Simulation summary

Within SevenNet-0 (machine-learned potential), neutral antisite In on the Ga sublattice (site 3 of 4) in trigonal AlGa₄InN₆ (P3m1) (36-atom cell, from the pure elements) is found to have a ΔEf of 1.36 eV.

Within DFT (PBEsol), the (010) surface of MgZn2O3 (Imm2) (14.5 Å film) is found to have a surface energy γ of 1.07 J/m^2.

Within DFT (PBEsol), In2AlGaS3Se (Pm) is found to have an avg. distance from Ga to its 4 NNs of 2.446 Å and an avg. distance from Al to its 4 NNs of 2.412 Å.

Within DFT (LDA), an atomically thin sheet of 2H-WTe₂ (P6₃/mmc) (2 layers) is found to have a CBM depth below vacuum of 3.73 eV.